DFT results

WMoC (tungsten molybdenum carbide) in I-4m2 was studied in PET-MAD-S 1.6 (machine-learned potential), where its bulk modulus equals 297 GPa.
Within MEAM (force field), the Mn-Fe compound Mn3Fe in Pm-3m is found to have a bulk modulus of 145 GPa.
Within PET-OMAD-S (machine-learned potential), TaMoN2 (tantalum molybdenum nitride) in P-3m1 is found to have a bulk modulus of 336 GPa.
Within r2SCAN meta-GGA, rocksalt hafnium nitride is found to have a bulk modulus of 284 GPa. In the lab, HfN (Fm-3m) shows a bulk modulus of 306 GPa (rock salt, from single-crystal elastic constants).
Within DFT (PBEsol), Cd3HgSSe3 in R3m is found to have a bulk modulus of 54 GPa.
zinc metatitanate (ZnTiO3) in C2/m was studied in DFT (PBE), where its bulk modulus equals 129 GPa.
Within SevenNet-l3i5 (machine-learned potential), Al2GaNb3N8 (aluminum gallium niobium nitride) in Pm is found to have a bulk modulus of 106 GPa.
CsKF2 (cesium potassium fluoride) in P4/mmm was studied in DFT (PBEsol), where its bulk modulus equals 28 GPa.
Within PET-OMAD-S (machine-learned potential), In4GaAlP6 (indium gallium aluminum phosphide) in Cm is found to have a bulk modulus of 70 GPa.
Mg4AsCl5 in P-62m was studied in r2SCAN meta-GGA, where its bulk modulus equals 37 GPa.
Within PET-OMAD-S (machine-learned potential), Sc4InGa3N8 (scandium indium gallium nitride) in P2/m is found to have a bulk modulus of 160 GPa.
Within PET-MAD-S 1.6 (machine-learned potential), CsKNaScF6 in Pmmm is found to have a bulk modulus of 41 GPa.
ZnCd3S3Se in Cm was studied in PET-OMAD-S (machine-learned potential), where its bulk modulus equals 60 GPa.
Within DFT (PBEsol), GaAlNP in P3m1 is found to have a bulk modulus of 118 GPa.
Sn3Si2Ge in I-4m2 was studied in GFN1-xTB (tight binding), where its bulk modulus equals 66 GPa.
Al3Ga3As2P4 in Cm was studied in GFN1-xTB (tight binding), where its bulk modulus equals 63 GPa.
Within MACE-MPA-0 (machine-learned potential), the Ru-Ni-Cu compound RuNiCu in I4mm is found to have a bulk modulus of 193 GPa.
Within SevenNet-0 (machine-learned potential), TiSnS4 in Imma is found to have a bulk modulus of 36 GPa.
Within SevenNet-0 (machine-learned potential), Sc2Al2SiO8 in C2/m is found to have a bulk modulus of 157 GPa.
ScIn2GaO6 in P-6m2 was studied in DFT (PBE), where its bulk modulus equals 158 GPa.
Within DFT (PBEsol), Al3In2BN6 in P1 is found to have a bulk modulus of 197 GPa.
Zr2MoW3N6 (zirconium molybdenum tungsten nitride) in Cm was studied in PET-MAD-S 1.6 (machine-learned potential), where its bulk modulus equals 283 GPa.
Sc4InN5 (scandium indium nitride) in C2/m was studied in DFT (PBEsol), where its bulk modulus equals 205 GPa.
Ti3CN2 in P2_1/m was studied in MACE-MPA-0 (machine-learned potential), where its bulk modulus equals 276 GPa.